DFT results

compound & theory & remark & ideal work of cleavage of the bulk crystal on the GB planes [J m⁻²] \\
\hline
symmetrical tilt grain boundary (30$\bar{3}$4)[1$\bar{2}$10] in hcp zirconium & DFT (r2SCAN) & not checked against measurements & 3.50 \\
the Σ99 (771)[1-10] symmetric tilt grain boundary in diamond-cubic Ge & DFT (r2SCAN) & not checked against measurements & 2.46 \\
symmetric Σ19 [$\bar{1}$11] (532) tilt boundary of BCC tantalum & DFT (r2SCAN) & not checked against measurements & 5.73 \\
symmetric (334)[1$\bar{1}$0] tilt boundary of a β-Sn bicrystal & DFT (r2SCAN) & not checked against measurements & 0.99 \\
Σ7 (111) twist grain boundary in diamond-cubic Si & DFT (r2SCAN) & not checked against measurements & 3.11 \\